DFT results

We ran rev-vdW-DF2 on a free-standing 2D crystal of orthorhombic CoCrS2Br2 in Pmm2, no. 25 (1 monolayer) (remark: doubtful) and found that its electronic density of states near the Fermi level (within about 0.2 eV) is 0.214 states/eV per atom and its spin polarization near the Fermi level is 38.57 %.
We ran PBE on the (110) facet of tetragonal ZrTi2N2O in I4mm, no. 107 (slab thickness = 10.9 Å) and found that its electronic density of states near the Fermi level (within about 0.2 eV) is 0.423 states/eV per atom.